Simulation summary

Sc₅Sb₄Se(0 1 0) (Immm, no. 71), 8.6 Å thick film | HSE | work function Φ 3.66 eV
Ge2O3 (R-3), sheet, 2 layers | mBEEF | ionization potential (IP) 6.24 eV
IrGa4Al (I4/mcm), Sn substituting for Ga, 1 in 16 | HSE | substitutional energy 0.12 eV
intermetallic TiCo, film with its surfaces parallel to the (001) planes, approx. thickness 8 Å, Al instead of the outermost Co | GGA-PBEsol | work function Φ 4.67 eV
Cs2AlGaH4 (Pm) | GGA-PBEsol | ΔH_mix relative to CsAlH₂ (Cmcm) and CsGaH₂ (Cmcm) -5.982 meV/atom
intermetallic Li₁₁MgNi₄Ag₂ (Cm, no. 8) | GGA-PBEsol | ρ 3.723 g cm⁻³ | average distance from each atom to its closest neighbor 2.523 Å | lattice constant a 17.04 Å | b-axis length 4.308 Å | unit-cell parameter c 7.254 Å | ∠(a, c) of the conventional cell 112.6 degrees
yttrium palladium antimonide YPd₄Sb₂ (P4₂/mnm, no. 136), (0 0 1)-oriented surface, 6.5 Å thick film | SevenNet-0 (machine-learned potential) | surface formation energy 1.00 J m⁻²
intermetallic Hf₃Co₂Au₃ (P6̄2m, no. 189) | optB88-vdW | average DOS within approximately ±0.4 eV of the Fermi level 0.643 states/eV per atom
titanium zirconium tantalum selenide TiZrTaSe₆, Sn at the Ti position in a sheet, site fraction 1/4 | r²SCAN | substitutional energy 2.85 eV
Si₂GeSn (P3̄m1, no. 164) | r²SCAN | theoretical energy gap between occupied and unoccupied states 0.090 eV
magnesium cadmium oxide MgCd₄O₅ (I4/mmm, no. 139), (1 1 0)-oriented surface, 4.6 Å thick film | HSE | surface formation energy 0.60 J m⁻²
BaCaPb (P4/nmm) | GGA-PBEsol | Voigt–Reuss–Hill shear modulus 15.30 GPa | Hill-averaged Young's modulus 38.56 GPa | C11 49.44 GPa | C12 9.13 GPa | C13 19.23 GPa | C33 47.41 GPa
intermetallic Ti₅ZnGa₂(1 0 0) (I4/mmm, no. 139), 4.0 Å thick film | GGA-PBEsol | average DOS within approximately ±0.2 eV of the Fermi level 1.453 states/eV per atom
CsBF₄(0 0 1) (Pnma, no. 62), 11.5 Å thick film | vdW-DF3-opt1 | ionization potential (IP) 8.57 eV
Ni₂VPO₇ (Cm, no. 8), Cr at the Ni position, site fraction 1/6 | DD-r2SCANH | theoretical widest band gap in the vicinity of the Fermi level 2.268 eV | theoretical energy gap between occupied and unoccupied states 2.268 eV | net spin magnetization integrated over the cell 14 μB | largest on-site spin moment 2.555 μB
intermetallic TiTaNbMo₆(1 0 0) (Fmm2, no. 42), 9.1 Å thick film | GGA-PBEsol (remark: doubtful) | average DOS within approximately ±0.2 eV of the Fermi level 0.996 states/eV per atom